DFT results

| formula | symmetry | case | experimental value | functional | result |
|---|---|---|---|---|---|
| LiMoSbO6 | Pbcn | - | - | r²SCAN | D$_{calc}$ 5.26 g/cm^3; energy above the convex hull of competing phases 101 meV atom⁻¹; cohesive energy E$_{c}$ 4.86 eV per atom |
| ordered Cs$_{0.5}$Rb$_{0.5}$Br$_{2.5}$Cl$_{0.5}$ | Pmn2$_{1}$ | - | - | r²SCAN | r2SCAN high-frequency relative permittivity 3.46 |
| Lu1 Pt2 Sc1 | Fm$\bar{3}$m | - | - | PBEsol | D$_{calc}$ 13.80 g/cm^3; Fermi-level density of states 0.54 per eV per atom |
| Hg1 Li7 | Pm$\bar{3}$ | wavelength: 555, thickness: 10 | - | PBEsol | CIELAB yellow-blue coordinate b* 8; C* (CIE L*C*h) 9; solar absorptivity of a planar surface 16 %; T$_{vis}$ (daylight, 10 nm thick film) 56 %; spectral bandwidth of optical hyperbolicity 0.00 eV; polarization-dependent reflectance difference (555 nm) 0 points |
| Au2Be | I4/mmm | - | - | r²SCAN | ΔH$_{f}$ -0.12 eV per atom |
| H1 La1 | Fm$\bar{3}$m | - | - | PBEsol | magnetization M 0.00 Bohr magnetons per atom |
| Sm2VO4(PO4) | C2/m | - | - | r²SCAN | K$_{0}$ 138 GPa |
| I1 Li1 | P6$_{3}$mc | - | I1 Li1 (Fm-3m): refractive index 1.96 (at 470 nm, Eu-activated) | r2SCAN, of the electrons alone, at long wavelengths | refractive index 1.738; birefringence 0.009 |